Task: estimate the r²SCAN result for interstitially incorporated H in amorphous In–Ga–Sn–Zn–O (atomic ratio In:Ga:Sn:Zn = 2:1:1:2) (mean over O sites bonded to 2 In + 1 Sn + 1 Zn) (remark: a learned potential made the glass; not checked against measurements).
Answer: E − ⟨E⟩ over O sites at q = +1 -0.06 eV

Q: What does r²SCAN give for interstitial hydrogen in amorphous tin zinc oxide (Sn:Zn = 1:2) (mean over O sites bonded to 2 Sn + 2 Zn) (remark: a learned potential made the glass; not checked against measurements)?
A: The E − ⟨E⟩ over O sites at q = +1 is 0.29 eV.